Calculated properties

Al3 As4 Ga2 P1 in Imm2, neutral missing gallium atom (V_Ga) (next to 4 As), 30 atoms per supercell, pure elements as reference by DFT-LDA (remark: doubtful: it includes the strain energy of another functional's geometry) → formation energy 3.87 eV